Task: estimate the ωB97M-V//ωB97X-D3(BJ) result for the gas-phase dissociation CFCl2I → CFClI + Cl (remark: not checked against measurements).
Answer: bond dissociation energy D_0 3.20 eV